Task: estimate the DFT-HSE06 result for CaInNO (#29).
Answer: ΔE_f -1.35 eV/atom